Simulation summary

At the r2SCAN level, a Ga atom (bonded to 5 O; 3.09 Å from the defect) at an O vacancy holding one H (charge -1; as H on metal; the missing O was bonded to 3 Ga; nearest metals Ga at 2.0 Å, Ga at 2.0 Å, Ga at 2.6 Å, In at 3.2 Å and Ga at 3.3 Å) in amorphous In-Ga oxide (In:Ga = 1:2) (remark: not checked against measurements; a learned potential made the glass; metals trap two of the electrons, and in HSE06 such forms are almost never as stable as charge +1; without the cell's charged background, about 0.2 eV higher per unit of positive charge; with the core hole its sign may differ) shows a Ga 1s XPS binding energy shift (initial-state approximation) referenced to the mean of all Ga sites in the defect-free film of -0.42 eV and a ΔEB(Ga 1s, initial state) with respect to the same site in the defect-free cell of -0.15 eV.
According to r²SCAN on HSE06 geometries, the Mn-B pair (Mn_Ga–B_Ga) in GaN (charge -1, spin 5/2, about C1 symmetry, nucleus: Ga with 4 N at 1.90 to 1.96 Å, 3.24 Å from the atom with the most spin) (remark: the isotropic part lacks core polarization; in a test radical the isotropic part was over 25% off the all-electron value) has an isotropic hyperfine parameter a(⁶⁹Ga) of 11.5 MHz and a b(⁶⁹Ga) (axial hf term, A∥ = a + 2b) of 0.57 MHz.
According to rev-vdW-DF2, an adlayer of CoCp on Co/Si-terminated CoSi2(110) (supercell area of 1.62 nm²) (remark: not checked against measurements) has an E_f per adsorbate at 0.6 nm⁻² (average, referenced to Co(s), CH4(g) and H2(g)) of 4.24 eV, an E_f per adsorbate at 1.2 nm⁻² (average, referenced to Co(s), CH4(g) and H2(g)) of 4.22 eV, an E_f per adsorbate at 1.9 nm⁻² (average, referenced to Co(s), CH4(g) and H2(g)) of 4.24 eV, an E_f per adsorbate at 2.5 nm⁻² (average, referenced to Co(s), CH4(g) and H2(g)) of 4.24 eV, an E_f per adsorbate at 3.1 nm⁻² (average, referenced to Co(s), CH4(g) and H2(g)) of 4.67 eV and an E_f per adsorbate at 3.7 nm⁻² (average, referenced to Co(s), CH4(g) and H2(g)) of 4.91 eV.
At the r²SCAN + T-matrix and Boltzmann transport level, Be on Ga's site in ZnInGaO4 (R3m) (ordered model, charge +1, no free-carrier scattering, 1e20 defects/cm³) (remark: this method missed its lab check on dopants that give free carriers; the defect's scattering is probably a little low; the real, disordered material conducts heat much less well) shows an average inverse relaxation time for phonon-defect scattering at 0.5 THz (force-constant change ΔK only) of 0.025 ns⁻¹, an average inverse relaxation time for phonon-defect scattering at 1 THz (force-constant change ΔK only) of 0.44 ns⁻¹, an average inverse relaxation time for phonon-defect scattering at 1.5 THz (force-constant change ΔK only) of 3.5 ns⁻¹, an average inverse relaxation time for phonon-defect scattering at 2 THz (force-constant change ΔK only) of 59 ns⁻¹, an average inverse relaxation time for phonon-defect scattering at 3 THz (force-constant change ΔK only) of 89 ns⁻¹ and an average inverse relaxation time for phonon-defect scattering at 4 THz (force-constant change ΔK only) of 77 ns⁻¹.
At the HISS level, an N vacancy with added F near the interface of Al2O3 on GaN(0001) (1.5 Å into the GaN from interface 1, the Ga face, (0001), of GaN against Al2O3) (remark: one site in one model; the defect moves or rebonds away from this site; includes a wider rearrangement of the stack; a lower state of another sort isn't counted; not checked against measurements) shows a binding energy relative to an isolated F atom (positive if bound) with the Fermi level at the valence band maximum of GaN of 2.18 eV.
At the RPBE//r²SCAN+rVV10 level, the reaction Cr* + 3 F* + 2 HNMe2(g) → Cr vacancy + CrF(NMe2)2(g) + 2 HF(g) at a top Cr atom (originally bonded to 5 F) on CrF3(01-12) surface at its five-coordinated site (1.27 nm² supercell) (remark: r2SCAN+rVV10 missed its lab check on which materials etch; includes a rearrangement of the surface) shows an overall reaction energy per atom removed of 4.10 eV.
According to HSE06, the Ti-Si pair (Ti_Si–Si_N) in beta-Si3N4 (charge 0, spin 1/2, on the N site with 3 Si at a mean 1.73 Å, about Cs symmetry, nucleus: Ti with 4 N at 2.15 to 2.52 Å and 1 Si at 2.32 Å, part of the defect and with the most spin) has a spin density integrated over the atom's Voronoi cell of 0.871 electrons, a Ns↑ − Ns↓ in the atom's PAW sphere of 0.005 electrons, a spin-up minus spin-down p occupation in the atom's PAW sphere of 0.006 electrons and a d contribution to the site's PAW-sphere spin magnetisation of 0.776 electrons.
According to r²SCAN+rVV10//rev-vdW-DF2, the reaction MoCl5* + SiCl3* → MoCl4* + SiCl4* on the Si-terminated Mo5Si3(110) surface (remark: this method puts whole depositions too far uphill; a bond is so stretched that an adsorbate may be little more than its pieces) has a reaction energy relative to isolated adsorbed species, without coadsorbate interactions of 0.40 eV.
According to rev-vdW-DF2, H2O* on Cl-precovered Ru(0001), 6.9 Cl nm⁻² (supercell area of 1.02 nm²) has a sum of net atomic Bader charges over the adsorbate of 0.05 e, an adsorption-induced work function change of -0.03 eV and a highest harmonic vibrational frequency of the adsorbate of 3164 1/cm.
According to PBE0-D3(BJ) on r²SCAN+rVV10 geometries, the reaction Nb-O + NH3 → Nb-NH2 + H-O of one molecule with one Nb-O bond in amorphous Nb2O5 (at one 2.01 Å bond picked as typical, with the attacked Nb bonded to 5 O, and the leaving O to 3 Nb at angles of 105° and 124° to the bond) (remark: not checked against measurements; a learned potential made the glass; other bonds change too; the search is unsure in glasses with a metal) has an energy of the unreacted molecule adjacent to the bond vs. the isolated molecule and guest-free glass of -0.09 eV.
At the RPBE level, a single Pt adatom on Al(111) under 1.5% of biaxial tension (remark: the same calculation in r2SCAN+rVV10 missed its lab check on metal adatoms; the adatom is metastable, as it's lower once it enters or rearranges the surface) shows an energy change on adsorbing an isolated atom on the surface (negative if bound) of -5.743 eV.
According to LDA on r²SCAN+rVV10 geometries, a free-standing (011) slab of polar orthorhombic (Pca21) Hf0.5Zr0.5O2 with 8 cation layers (alternating hafnium and zirconium planes, polar along c, oxygen atoms added in peroxide form, 3 for every 37 Å² of each face) (remark: not checked against measurements; includes the effect of the field from its faces' net charge; the bare film is only metastable) has an energy to add oxygen from O2 to the adsorbate-free film as peroxide, per added atom (negative if downhill) of 0.019 eV.